Compound  Case  Theory  Remark  Result
SiH<sub>3</sub>SiH<sub>2</sub>* fragmentation step giving SiH<sub>3</sub>* + SiH<sub>2</sub>* on an Mo(111) slab  -  optB88-vdW//rev-vdW-DF2  not checked against measurements  ΔE<sub>rxn</sub> (species adsorbed separately) -1.75 eV
a-Al<sub>2</sub>O<sub>3</sub> (7.2 OH/nm²)  reaction PCl3 → PCl2* + Cl*, 1.11 nm² supercell  r²SCAN+rVV10  not checked against measurements; one patch of a glass that a learned potential made; other bonds change too; the slab has a lower form  energy change from isolated reactants to adsorbed products, surface annealed -1.02 eV
bare HfO<sub>2</sub>(-111) slab of the monoclinic polymorph  reaction HfCp(NMe2)3 → Hf(C5H5)(NMe2)2* + NMe2* (dissociative adsorption), 1.31 nm² surface cell  RPBE//r²SCAN+rVV10  not checked against measurements  energy of the product relative to the separated reactants 0.87 eV; reaction energy relative to the separated reactants, product at the best site found -0.04 eV
Ru (0001), bare  reaction EtSH → C2H5S* + H* (by C-H scission; EtSH = ethanethiol), 1.01 nm² supercell  RPBE//r²SCAN+rVV10  not checked against measurements  energy change from isolated reactants to adsorbed products, surface annealed -0.60 eV